First-principles data

We ran GGA-PBEsol on tetragonal Al6 As7 Ga1 (space group I-4m2) and found that its calculated band gap is 1.32 eV.
We ran r²SCAN on cubic Be3 Se4 Zn1 (space group P-43m) (under an applied pressure of 12 GPa) and found that its lattice constant a is 5.083 Å, its density is 5.162 g/cm³, its mean distance to the nearest neighbour is 2.184 Å, its shortest distance from Be to its first shell of neighbours is 2.166 Å, its longest distance from Be to its first shell of neighbours is 2.166 Å and its change in volume is -11.59 %.
When tetragonal In1 La1 Sc2 (space group P4/mmm) is calculated with r²SCAN, the density of states within about 0.2 eV of the Fermi level is 0.913 states/eV per atom, the mean Fermi velocity is 3.204 10⁵ m/s, the shear modulus (Hill average) is 29.93 GPa, the Young's modulus (Hill average) is 73.38 GPa, the elastic constant C11 is 79.75 GPa and the elastic constant C12 is 23.22 GPa.
We ran r²SCAN on MoWGe2Si2 (space group Cmmm) and found that its electron-phonon coupling constant λ is 0.089 and its electrons' mean free path at 300 K is 37.22 nm.
We ran HSE on trigonal F6 Li1 Tl1 Zr1 (space group P312) (lattice fixed to that of LiTlTiF6) (remark: without LO-TO splitting) and found that its highest zone-center phonon frequency is 592 cm-1.
When BaB2HfO6 (space group R-3) (+2% uniaxial strain along [11-20], other dimensions held) is calculated with GGA-PBEsol, the energy relative to the unstrained cell is 3.834 meV/atom and the uniaxial stress, positive in tension is 4.709 GPa.
When RbMgTlF4 (space group I4mm) is calculated with HSE, the calculated smallest direct gap is 5.351 eV.
We ran r²SCAN on orthorhombic Ag3 La2 Pt4 Zn1 (space group C222) and found that its density of states within about 0.4 eV of the Fermi level is 0.369 states/eV per atom, its highest zone-centre vibration of the computed cell is 181.6 cm⁻¹ and its energy of mixing from LaPt2Zn2 and LaPt2Ag2 in the I4/mmm structure is 5.567 meV/atom.
When CaMg2NP (space group P4/mmm) is calculated with HSE, the volume is 16.5 Å³/atom.
When monoclinic As1 Na1 O6 Ti2 (space group C2/m) is calculated with MACE-MPA-0 (machine-learned potential), the lowest optical phonon at the zone centre (negative if imaginary) is -215.6 cm⁻¹.
When trigonal C3 F1 La1 Li1 O9 Y1 (space group P3m1) is calculated with GGA-PBEsol (remark: doubtful: two programs disagree under PBEsol), the mean electron effective mass is 1.50 m_e.
When IrPdO4 (space group Cmmm) (+2.25% biaxial strain in the (001) plane, other dimensions held) is calculated with r²SCAN (remark: without LO-TO splitting), the highest zone-center phonon frequency is 661 cm-1.
When tetragonal InTaO4 (indium tantalate) (space group I41/a) is calculated with GW (G0W0 from HSE06), the calculated smallest direct gap is 4.568 eV.
We ran GGA-PBEsol on tetragonal Ba1 Cu3 In1 (space group I4mm) (lattice fixed to that of BaAg3In) and found that its calculated band gap is 0.00 eV.
We ran r²SCAN on BeMg3TeS3 (space group Cm) (remark: doubtful) and found that its hole mass (harmonic mean over directions) is 0.565 m_e.
When Zn4S2SeTe (space group Pm) (+0.8% uniaxial strain along [100]) is calculated with r²SCAN, the energy relative to the unstrained cell is 0.505 meV/atom and the uniaxial stress, positive in tension is 0.900 GPa.
We ran GGA-PBEsol on tetragonal Ag2 Au1 Mn1 S4 (space group I-42m) (biaxial ε∥ = +1%, (001) plane) and found that its net magnetic moment is 0.25 μB/atom.
We ran r²SCAN on rhombohedral Cd4 S4 Se1 Zn1 (space group R3m) (remark: without LO-TO splitting) and found that its highest zone-center phonon frequency is 320 cm-1.
When tetragonal Cu4 Mn1 Se4 (space group I-42m) (under an applied pressure of 8 GPa) is calculated with PET-OMat-S (machine-learned potential), the volume is 17.8 Å³/atom.
We ran GGA-PBEsol on TaV5Rh2 (space group P-4m2) and found that its density of states within about 0.2 eV of the Fermi level is 0.812 states/eV per atom, its shear modulus (Hill average) is 110.9 GPa, its Young's modulus (Hill average) is 287.6 GPa, its elastic constant C11 is 440.5 GPa, its elastic constant C12 is 134.7 GPa and its elastic constant C13 is 133.6 GPa.
When Nb2Ti3Mn (space group R-3m) is calculated with HSE, the volume is 16.0 Å³/atom.
When LaYPd2O5 (space group Pm) is calculated with r²SCAN, the static dielectric constant is 17.6.
We ran GGA-PBEsol on hexagonal Ag1 Ga1 Sc1 (space group P-6m2) and found that its density of states within about 0.2 eV of the Fermi level is 0.726 states/eV per atom, its mean Fermi velocity is 4.320 10⁵ m/s, its shear modulus (Hill average) is 51.26 GPa, its Young's modulus (Hill average) is 130.6 GPa, its elastic constant C11 is 199.0 GPa and its elastic constant C12 is 77.47 GPa.
When cubic Hg1 Mg1 Na1 Sb1 (space group F-43m) is calculated with PET-OMAD-S (machine-learned potential), the formation energy is -0.31 eV/atom.